First-principles data

* rhombohedral Sn5Te6 in No. 166: r2SCAN+rVV10 (remark: metallic, and in good metals electrons carry most of the heat) r²SCAN Wiedemann-Franz electronic thermal conductivity κ_el at room temperature 6.7 W m-1 K-1, bulk/shear modulus ratio 2.90, longitudinal sound velocity 2.87 km/s, transverse acoustic velocity 1.40 km/s, mean acoustic wave velocity 1.57 km/s, Debye temperature θ_D 147 K, minimum lattice thermal conductivity 0.31 W m-1 K-1
* tetragonal Ta5Rh in No. 123: r2SCAN (remark: metallic, and in good metals electrons carry most of the heat) electron thermal conductivity k_e at room temperature (WF law) 35 W m-1 K-1, bulk/shear modulus ratio 3.39, longitudinal sound velocity 4.36 km/s, transverse acoustic velocity 2.01 km/s, mean acoustic wave velocity 2.26 km/s, Debye temperature θ_D 261 K, minimum lattice thermal conductivity 0.70 W m-1 K-1